bare W(110) versus methylated amorphous SiO2 (a model of SiOCH), with 2.8 Si-CH3 and 1.4 OH per nm², initial uptake of bis(ethylcyclopentadienyl)ruthenium after the inhibitor 3-hexyne (100 Pa; a full layer wherever it stays), precursor at 10 Pa by transition-state theory on rev-vdW-DF2//r²SCAN+rVV10 (no better than guessing on published processes) (remark: this method missed its lab check on sticking probabilities; first steps on ideal surfaces, not a film's selectivity; one patch of a glass that a learned potential made; the limits are for a further step that takes 1 s or no time; the slab may have a lower form; this approach missed its lab check on selectivity; uptake on SiOCH may be too high; uptake on W(110) is rough) => lower limit of log10 of the uptake-rate ratio W(110)/SiOCH at 150 °C -0.4, upper bound on log10 of the uptake-rate ratio, W(110) to SiOCH, at 150 °C 2.6